Computed values

Task: estimate the DFT-r2SCAN result for VU₃Sb₅ in P6₃/mcm.
Answer: enthalpy of formation -0.6 eV per atom